cubic Sr2ZnMoO6 was studied in r2SCAN (remark: has imaginary modes), where its most imaginary phonon frequency equals -132 cm-1 and its highest phonon frequency equals 841 cm-1.

Within r2SCAN, Bi3Mg2Nb3O14 (R-3m, #166) (remark: has imaginary modes) is found to have a most imaginary phonon frequency of -190 cm-1 and a highest phonon frequency of 866 cm-1.

Within r2SCAN, Hf2Pt3 (I4/mmm, #139) (remark: has imaginary modes) is found to have a most imaginary phonon frequency of -31 cm-1 and a highest phonon frequency of 177 cm-1.

Within r2SCAN, KCuF5 (Immm, #71) (remark: has imaginary modes) is found to have a most imaginary phonon frequency of -26 cm-1, a highest phonon frequency of 694 cm-1 and a highest longitudinal phonon frequency at gamma of 688 cm-1.

Ba8P4OF2 (I4/mmm) was studied in r²SCAN+rVV10 (remark: has imaginary modes), where its most imaginary phonon frequency equals -132 cm-1, its highest phonon frequency equals 442 cm-1 and its highest longitudinal phonon frequency at gamma equals 327 cm-1.

Within r2SCAN, Bi2Si2O7 (C2/m, #12) (remark: has imaginary modes) is found to have a most imaginary phonon frequency of -49 cm-1, a highest phonon frequency of 1107 cm-1 and a highest longitudinal phonon frequency at gamma of 1107 cm-1.

Within r2SCAN, BaTiRuO6 (P312) (remark: has imaginary modes) is found to have a most imaginary phonon frequency of -123 cm-1 and a highest phonon frequency of 721 cm-1.